[HSE06-D3(BJ)//r²SCAN+rVV10] clean α-quartz SiO2(0001) with its dangling bonds closed by Si-O-Si linkages, reaction ZrCp(NMe2)3 → Zr(C5H5)(NMe2)2* + NMe2* (dissociative adsorption), 1.44 nm² supercell (remark: one edge is a state of the slab's back): calculated gap of the thin slab with its surface states (before the step) = 7.71 eV, highest occupied level of the slab (before the step, relative to vacuum) = -9.71 eV, lowest unoccupied level of the slab (before the step, relative to vacuum) = -2.00 eV